crystal; system; functional; remark; result
free-standing (211) slab of antipolar orthorhombic (Pbca) Hf0.5Zr0.5O2 with 5 cation layers; Miller indices referred to a 10.0 × 5.2 × 5.1 Å cell, alternating Hf and Zr planes, 8 H2O adsorbed per 90 Å² cell on each surface; r2SCAN+rVV10; this method missed its lab check; "γ_surf (mean of both faces, relative to the crystal and free H2O at 0 K) -0.24 J/m2; ΔE per adsorbed H2O with respect to the clean film (negative when adsorption is favored) -1.267 eV"
free-standing (001) slab of antipolar orthorhombic (Pbca) HfO2 with 6 cation layers; indices referred to a 10.0 × 5.2 × 5.0 Å cell, in-plane lattice parameters optimized, as-cut areas used, clean surfaces; r2SCAN+rVV10; not checked against measurements; "γ_surf (mean of both faces) 2.20 J/m2; energy with respect to the bulk monoclinic (P21/c) phase 619.4 meV per cation; total energy of the corresponding bulk phase relative to the bulk m-phase (P21/c) 24.0 meV per cation; magnitude of the vacuum-level step across the film 0.00 eV"
freestanding (-111)-oriented monoclinic ZrO2 (P21/c) thin film with a thickness of 5 cation layers; H2O coverage of 1 per 44 Å² on each side; PBEsol on r2SCAN+rVV10 geometries; the same calculation in r2SCAN+rVV10 missed its lab check; "γ_surf (mean of both faces, relative to the crystal and free H2O at 0 K) 0.61 J/m2; ΔE per adsorbed H2O with respect to the clean film (negative when adsorption is favored) -1.312 eV"